GGA-PBEsol predicts that Cd2SeTe (P-4m2) has a density of 5.749 g/cm³, a mean distance to the nearest neighbour of 2.695 Å, a lattice constant a of 4.456 Å, a lattice constant c of 6.275 Å and a mean distance from the Cd site to its 4 nearest neighbours of 2.726 Å. RPA@r2SCAN gives MgGe2 (I4/mmm) (remark: doubtful: it includes the strain energy of another functional's geometry) a formation energy of 0.17 eV/atom.